{"formula": "amorphous phase of In-Ga-Zn-O with 1:2:1 cation stoichiometry", "case": "O atom (bonded to 3 Ga and 1 Zn at 1.91 to 2.08 Å), sample 5, generated by quenching, no defect introduced", "xc": "r2SCAN", "remark": "such values missed their lab check; a learned potential made the glass", "C_Q (e²qQ/h) of ¹⁷O [MHz]": -2.13, "η (EFG)": 0.42}
{"formula": "gaseous CHCl3", "case": "name: trichloromethane", "xc": "G0W0@ωB97X-D3(BJ)//ωB97X-D3(BJ)", "remark": "not checked against measurements", "IE of occupied level 6, numbered from the top with degenerate levels merged [eV]": 21.3, "IE of occupied level 7, numbered from the top with degenerate levels merged [eV]": 25.6, "IE of occupied level 8, numbered from the top with degenerate levels merged [eV]": 29.2}
{"formula": "Si(100)-(2×1)-H phase with all dimers doubly occupied as H–Si–Si–H", "case": "band of the symmetric B-H stretch of BH2 bonded to B (one mode per cell) at the reacting site after the step Si-H* + B2H6 → Si-B2H5* + H2, cell area 1.2 nm²", "xc": "PBEsol", "remark": "the product may have lower forms", "harm. freq. [1/cm]": 2511}
{"formula": "Y adatom on Au(100)", "xc": "RPBE", "remark": "the same calculation in r2SCAN+rVV10 missed its lab check on metal adatoms; the adatom is metastable, as it's lower once it enters or rearranges the surface", "ΔE_ads from the free atom (negative = exothermic) [eV]": -4.732}
{"formula": "isolated Co atom on Ir(111) precovered with 1/4 monolayer of C", "xc": "transition-state theory on PBEsol with r2SCAN+rVV10's prefactor", "remark": "not checked against measurements; the added element's arrangement is assumed", "k_hop per path along the easiest direction (T = 25 °C) [s⁻¹]": 2e-18, "k_hop per path along the easiest direction (T = 100 °C) [s⁻¹]": 3e-12, "k_hop per path along the easiest direction (T = 250 °C) [s⁻¹]": 3.3e-05, "k_hop per path along the easiest direction (T = 400 °C) [s⁻¹]": 0.26}
{"formula": "reaction of the OH⁻ anion with SiH2(GeH3)–GeH3 (model compound for SiGe) that cleaves the Si–Ge linkage in water", "case": "1 M etchant, 6 more waters treated explicitly, associative channel", "xc": "PBE0-D3(BJ)/SMD//B3LYP-D4", "remark": "this method missed its lab check; the change with temperature is unreliable; ωB97M-V's barriers for Ge and SiGe are far above those from measured etch rates", "common logarithm of the transition-state theory (TST) rate per bond per second in 1 molar etchant at 80 °C": 3.0}
{"formula": "amorphous oxide of In and Zn in the atomic ratio 2:1", "case": "O atom (bonded to 2 In and 1 Zn at 1.93 to 2.12 Å) (the higher in coupling of 2 such), sample 8, generated by quenching, no defect introduced", "xc": "HSE06 on r2SCAN geometries", "remark": "such values missed their lab check; a learned potential made the glass", "C_Q (e²qQ/h) of ¹⁷O [MHz]": 5.07}
{"formula": "rhombohedral IGZO", "sg": "#160", "case": "Ti incorporated on the Zn sublattice (TiZn), ordered host, 1×10²⁰ defects per cm³ in charge state +2, excluding free-carrier scattering", "xc": "PBEsol (partly with r2SCAN force constants) + T-matrix and Boltzmann transport", "remark": "the same calculation in r2SCAN missed its lab check on dopants that give free carriers; the real, disordered material conducts heat much less well", "mean phonon-defect scattering rate at 1.5 THz (mass perturbation only) [ns⁻¹]": 0.042}